First-principles data

- CaAgAsO4 (No. 82), (100) slab, 11.1 Å thin film: DFT-HSE06 computed smallest direct gap 3.524 eV
- ordered In0.5Ga0.25Al0.25Te (No. 121), (100) slab, 12.4 Å thin film: N12 computed smallest direct gap 0.306 eV
- CaSn2S3 (I4/mmm): DFT-HSE06 computed smallest direct gap 0.578 eV, hole mass (harmonic mean over directions) 0.104 m_e
- ordered Ga0.2Al0.8P0.2Sb0.8 (No. 44), (100) slab, 4.3 Å thin film: DFT-HSE06 computed smallest direct gap 2.193 eV
- ordered In0.2Al0.8P0.2Sb0.8 (No. 82), (100) slab, 19.2 Å thin film: DFT-r2SCAN computed smallest direct gap 0.880 eV
- ordered Mg0.5Hg0.5Te (No. 156), (11-20) slab, 4.6 Å thin film: SCAN computed smallest direct gap 2.350 eV
- Ga2AlBAs4 (Cm): DFT-HSE06 computed smallest direct gap 1.306 eV
- Cs5AuAs2 (No. 166), (11-20) slab, 9.2 Å thin film: DFT-HSE06 computed smallest direct gap 0.459 eV